Computed values

| crystal | case | method | remark | result |
|---|---|---|---|---|
| otherwise hydrogen-terminated Si(001) 2x1 surface with rebonded SB-type steps | reaction C2H4(g) → C2H4* (addition to dangling bonds; one C atom bonds to each site) at the two atoms of the upper terrace's last dimer (bare Si and bare Si), A = 4.73 nm² per surface cell | rev-vdW-DF2//r2SCAN+rVV10 | r2SCAN+rVV10 missed its lab check on barriers | activation barrier (from the adsorbed state) 0.02 eV; transition-state energy (relative to the separated reactants) -0.45 eV; reverse barrier 1.69 eV |
| α-quartz SiO2(10-10) with 7.6 vicinal silanols per nm² | etch step (*O)3Si(OH) + HF(g) + NH3(g) → (*O)3SiF + H2O(g) + NH3(g) (HF replacing OH, with NH3 as the proton's relay), 1.31 nm² cell | r2SCAN+rVV10 | this method missed its lab check on barriers; a higher saddle may lie on the way; a proton is already shared or passed in the adsorbed state; the saddle covers only a later part of the step | activation barrier (from the adsorbed state) 1.15 eV; overall barrier (largest rise from any state to a later one, desorption included) 1.86 eV |
| bare Cu2O(111) | reaction TiCl4 → TiCl3* + Cl* (dissociative adsorption), in-plane supercell area of 1.24 nm² | rev-vdW-DF2//r2SCAN+rVV10 | r2SCAN+rVV10 missed its lab check on barriers; other bonds change too | activation barrier (from the adsorbed state) 0.38 eV; transition-state energy (relative to the separated reactants) -2.37 eV; reverse barrier 0.04 eV |
| H-Ge(100) surface (2×1, 1 H on each dimer atom) | etch step (*Ge)2GeI2 + HI(g) → (*Ge)GeI3 + *GeH (HI breaking the Ge-Ge back bond; once the site has reacted with 1 HI), simulation cell of 1.28 nm² | r2SCAN+rVV10 | this method missed its lab check on barriers; a lower path may exist | activation barrier (from the adsorbed state) 1.24 eV; transition-state energy (relative to the separated reactants) 0.98 eV; reverse barrier 1.42 eV; overall barrier (largest rise from any state to a later one) 1.24 eV |